DFT results

Task: estimate the r2SCAN result for SrIr2O5 [P4bm, No. 100].
Answer: net moment 0.20 μB per atom

Q: What does r2SCAN give for Co3Se4 [C2/c]?
A: The net moment is 0.00 μB per atom.

Q: What does r2SCAN+rVV10 give for CaMoO3 [Pbcm, No. 57]?
A: The net moment is 0.00 μB per atom.

Task: estimate the r2SCAN result for Cr2AuC [P6_3/mmc, No. 194].
Answer: net moment 0.00 μB per atom

Q: What does r2SCAN+rVV10 give for V3AlBi [I4/mmm]?
A: The net moment is 0.00 μB per atom.

Task: estimate the r2SCAN result for AlCr4Se8 [F-43m].
Answer: net moment 0.85 μB per atom

Q: What does r2SCAN give for LuFeBC [Pm, No. 6]?
A: The net moment is 0.50 μB per atom.

Q: What does r2SCAN+rVV10 give for SrHgSn [P3m1]?
A: The net moment is 0.00 μB per atom.

Q: What does r2SCAN give for K2Ba2SCl4 [P2_1/c, No. 14]?
A: The net moment is 0.00 μB per atom.

Task: estimate the r2SCAN result for YCuS2 [P2_1/c, No. 14].
Answer: net moment 0.00 μB per atom

Q: What does r2SCAN give for CuHf2O5 [Pc, No. 7]?
A: The net moment is 0.00 μB per atom.

Q: What does r2SCAN give for Co2Pd3Zn4 [I4/mmm, No. 139] (remark: the magnetic order is undecided)?
A: The net moment is 0.40 μB per atom.